Simulation summary

PBEsol gives a two-dimensional (2D) nanosheet of SbVC2 (+2.4% in-plane biaxial strain) (remark: doubtful) an electron affinity (EA) of 5.21 eV.
PBE gives a two-dimensional (2D) nanosheet of VSe2 (+2% in-plane biaxial strain) an electron affinity (EA) of 5.31 eV.
HSE06 predicts that a two-dimensional (2D) nanosheet of Sn4N4Cl3Br (remark: doubtful) has an electron affinity (EA) of 4.63 eV.
r²SCAN gives a sheet of Zr2As2ClBr (remark: doubtful) an electron affinity (EA) of 3.83 eV.
PBEsol predicts that a two-dimensional (2D) nanosheet of AsSbSTe2 (+3% in-plane biaxial strain) (remark: doubtful) has an electron affinity (EA) of 5.24 eV.
PBE gives a two-dimensional (2D) nanosheet of TiSSe an electron affinity (EA) of 5.67 eV.
WC predicts that a two-dimensional (2D) nanosheet of GeP (+0.75% in-plane biaxial strain) has an electron affinity (EA) of 4.01 eV.
LDA gives a two-dimensional (2D) nanosheet of In2SeS an electron affinity (EA) of 4.69 eV.